| formula | space group | case | functional | ΔE$_{f}$ [eV] |
|---|---|---|---|---|
| N$_{6}$Sc$_{8}$Zr | R$\bar{3}$, rhombohedral | neutral zirconium-on-scandium antisite defect (3-fold site), 30-atom simulation cell, with respect to the elemental phases | PET-MAD-S 1.6 (machine-learned potential) | 0.36 |